Simulation summary

Calculations on AgMg2InSe4 (Cm) with MACE-MPA-0 (machine-learned potential) yield an atomic volume of 28.1 Å3/atom.
With r²SCAN+D3(BJ), we obtain for NbMo3Se8 (Pmm2) an atomic volume of 20.8 Å3/atom.
Calculations on ordered Ge1.5Si1.5N4 (Pm) ([100] axis strained uniaxially by -1.5%) with DFT (PBEsol) yield an atomic volume of 11.3 Å3/atom.
Calculations on Ge4SSe2Te (Pm) ([010] axis strained uniaxially by +1%) with rev-vdW-DF2 yield an atomic volume of 24.2 Å3/atom.